Calculated properties

Q: What does r2SCAN give for Ga2YLa(110) surface [#123] (film 20.5 angstroms in thickness)?
A: The avg. NN distance rNN is 3.108 angstrom, the geometric slab thickness excluding atomic radii is 18.48 angstrom and the minimum atomic pair distance r_min is 3.038 angstrom.

Task: estimate the r2SCAN result for TaNb2W13 [Amm2].
Answer: atomic volume 16.3 Å³/atom

Task: estimate the BEEF-vdW result for Sr2SbBr [#166].
Answer: heat of formation -1.57 eV per atom

Q: What does PBEsol give for Pd3Rh3ScY5 [#44]?
A: The DOS near EF (about ±0.4 eV) is 0.546 states/eV per atom, the GH is 36.99 GPa, the Young's modulus (Voigt–Reuss–Hill average) is 100.1 GPa, the maximum zone-centre vibrational frequency of the computational cell is 217.5 cm⁻¹, the Sc2RhPd–Y2RhPd mixing energy (Fm-3m endmembers as reference) is 13.35 meV atom⁻¹ and the ν (Hill average) is 0.352.